| Compound | System | Theory | Remark | Cation ⟨q_Bader⟩ in cation layer 1 [e] | Cation ⟨q_Bader⟩ in cation layer 2 [e] | Cation ⟨q_Bader⟩ in cation layer 3 [e] | Cation ⟨q_Bader⟩ in cation layer 4 [e] | Cation ⟨q_Bader⟩ in cation layer 5 [e] | Cation ⟨q_Bader⟩ in cation layer 6 [e] |
|---|---|---|---|---|---|---|---|---|---|
| a shorted capacitor of polar (Pca21) Hf0.5Zr0.5O2 (111) between Rh(111) electrodes | 6 cation planes thick, ordered alloy, fcc Rh strained to fit the film, abrupt single-domain model, polarization counted from cubic fluorite, polarized from bottom to top, with one O vacancy just above cation plane 1 from the bottom (by its place in the cubic fluorite), on a site that is threefold in the bulk, one per 45 Å², neutral cell, planes counted from the interface that the polarization points away from | r2SCAN+rVV10 | not checked against measurements; the vacancy moved to another sort of site, and these values are for that one | 2.52 | 2.67 | 2.67 | 2.67 | 2.67 | 2.54 |